Computed values

trigonal BaSrGa2Si2 in P-3m1, (01-12) surface plane, outermost layer Ga, subsurface Si | r2SCAN meta-GGA | average surface stress (f_xx + f_yy)/2 (positive in tension): 0.6 N/m
monoclinic Hf2Ti2N3 in C2/m, (31-1) surface plane, outermost layer Ti, subsurface Hf2N3 | r2SCAN meta-GGA | average surface stress (f_xx + f_yy)/2 (positive in tension): 3.5 N/m
D0a Cu3Al, (100) surface plane, outermost layer Cu3Al, subsurface Cu3Al | r2SCAN meta-GGA | average surface stress (f_xx + f_yy)/2 (positive in tension): 2.8 N/m
Co2VAl in Fm-3m, (110) surface, ending in Co2VAl over Co2VAl | r2SCAN meta-GGA | average surface stress (f_xx + f_yy)/2 (positive in tension): 2.3 N/m
CsCl-type TiFe, (111) surface plane, outermost layer a half layer of Fe, subsurface Ti | r2SCAN meta-GGA | average surface stress (f_xx + f_yy)/2 (positive in tension): 3.0 N/m
orthorhombic NpPt in Cmcm, (110) surface plane, outermost layer Np, subsurface Pt | r2SCAN meta-GGA | average surface stress (f_xx + f_yy)/2 (positive in tension): 1.4 N/m
monoclinic MnZr2Se4 in C2/m, (100) surface plane, outermost layer a half layer of Mn, subsurface 2 Se | r2SCAN meta-GGA | average surface stress (f_xx + f_yy)/2 (positive in tension): -0.5 N/m
monoclinic Ba8V7O22 in C2/m, (001) surface plane, outermost layer Ba, subsurface O | r²SCAN+U (remark: The ionisation energy lies outside the usual range, so it may be wrong) | average surface stress (f_xx + f_yy)/2 (positive in tension): 0.5 N/m
Ti2TlC MAX phase, (10-10) surface plane, outermost layer Tl (out of Ti2Tl), subsurface 2 Ti (out of Ti2Tl) and 2 C | r2SCAN meta-GGA | average surface stress (f_xx + f_yy)/2 (positive in tension): 2.2 N/m
hexagonal NdCuIn in P-62m, (10-10) surface plane, outermost layer a half layer of NdCuIn, subsurface In | r2SCAN meta-GGA | average surface stress (f_xx + f_yy)/2 (positive in tension): 0.9 N/m
Y3Rh3Ga8 in Immm, (100) surface, ending in Y3Rh3Ga8 over Y3Rh3Ga8 | r2SCAN meta-GGA | average surface stress (f_xx + f_yy)/2 (positive in tension): 2.0 N/m
orthorhombic MnRu6Si5 in Cmmm, (100) surface plane, outermost layer MnRu6Si5, subsurface MnRu6Si5 | r2SCAN meta-GGA | average surface stress (f_xx + f_yy)/2 (positive in tension): 4.1 N/m
BaCuP in P63/mmc, (10-10) surface, ending in half a plane of Ba over CuP | r2SCAN meta-GGA | average surface stress (f_xx + f_yy)/2 (positive in tension): -0.6 N/m
orthorhombic Mg6Sn2Ge in Immm, (001) surface plane, outermost layer Mg2Sn, subsurface Mg2Ge | r2SCAN meta-GGA | average surface stress (f_xx + f_yy)/2 (positive in tension): 0.4 N/m
YPd5Ga2 in I4/mmm, (001) surface, ending in Ga over 2 Pd | r2SCAN meta-GGA | average surface stress (f_xx + f_yy)/2 (positive in tension): 0.6 N/m
tetragonal YAu2 in I4/mmm, (101) surface plane, outermost layer Au, subsurface Y | r2SCAN meta-GGA | average surface stress (f_xx + f_yy)/2 (positive in tension): 0.1 N/m
Tb2Mo3Si4 in P21/c, (001) surface, ending in half a plane of Mo over Tb | r2SCAN meta-GGA | average surface stress (f_xx + f_yy)/2 (positive in tension): 2.2 N/m
Rb2PuO2Cl4 in C2/m, (001) surface, ending in Rb over O | r²SCAN+rVV10 | average surface stress (f_xx + f_yy)/2 (positive in tension): 0.0 N/m
orthorhombic LaCoAl4 in Pmma, (100) surface plane, outermost layer a half layer of Al, subsurface Al and LaCoAl | r2SCAN meta-GGA | average surface stress (f_xx + f_yy)/2 (positive in tension): 0.2 N/m
tetragonal Sc2RuIn in P4/mmm, (101) surface plane, outermost layer a half layer of In, subsurface Sc | r2SCAN meta-GGA | average surface stress (f_xx + f_yy)/2 (positive in tension): 2.0 N/m
monoclinic AgAs3O8 in C2/m, (001) surface plane, outermost layer a half layer of Ag, subsurface O | r2SCAN meta-GGA | average surface stress (f_xx + f_yy)/2 (positive in tension): 0.2 N/m
ruarsite (RuAsS), (100) surface plane, outermost layer S, subsurface Ru | r2SCAN meta-GGA | average surface stress (f_xx + f_yy)/2 (positive in tension): -1.2 N/m
SrPdAs in P63/mmc, (10-10) surface, ending in As (out of PdAs) over Pd (out of PdAs) and 2 Sr | r2SCAN meta-GGA | average surface stress (f_xx + f_yy)/2 (positive in tension): 0.1 N/m
trigonal Ba2MgIn6 in P-3m1, (10-11) surface plane, outermost layer a half layer of Mg, subsurface 2 In | r2SCAN meta-GGA | average surface stress (f_xx + f_yy)/2 (positive in tension): 0.4 N/m
corundum-type V2O3 in R-3c, (0001) surface, ending in V over 3 O | r2SCAN meta-GGA | average surface stress (f_xx + f_yy)/2 (positive in tension): -1.7 N/m
tetragonal V2CrGe in P42/mmc, (001) surface plane, outermost layer a half layer of Cr, subsurface V2Ge | r2SCAN meta-GGA | average surface stress (f_xx + f_yy)/2 (positive in tension): 1.1 N/m
TiCuIn in Cmcm, (001) surface, ending in TiCuIn over TiCuIn | r2SCAN meta-GGA | average surface stress (f_xx + f_yy)/2 (positive in tension): 1.7 N/m
jeppeite (potassium hexatitanate), (20-1) surface plane, outermost layer K (out of KO), subsurface O, O (out of KO) and Ti | r2SCAN meta-GGA | average surface stress (f_xx + f_yy)/2 (positive in tension): 0.5 N/m
V5Ge3 in P63/mcm, (0001) surface, ending in half a plane of V over V3Ge3 | r2SCAN meta-GGA | average surface stress (f_xx + f_yy)/2 (positive in tension): 2.5 N/m
triclinic K3Os(SO2)(CN)4·H2O in P-1, (100) surface plane, outermost layer a half layer of K, subsurface H | r²SCAN+rVV10 | average surface stress (f_xx + f_yy)/2 (positive in tension): 0.1 N/m
tetragonal PrRu2P2 in I4/mmm, (103) surface plane, outermost layer Ru, subsurface P | r2SCAN meta-GGA | average surface stress (f_xx + f_yy)/2 (positive in tension): 1.6 N/m
hexagonal sodium bismuthide in P63/mmc, (10-10) surface plane, outermost layer a half layer of Na, subsurface Na2Bi | r²SCAN+rVV10 | average surface stress (f_xx + f_yy)/2 (positive in tension): 0.4 N/m